{"compound": "tungsten diselenide (WSe2)", "system": "substitutional Nb on the W site in a sheet, Nb doping level: 11.1%", "method": "LDA", "height between the outermost atoms [Å]": 3.363, "mean distance from the doped site to its 6 nearest neighbours [Å]": 2.548, "change in area per atom [%]": 0.740}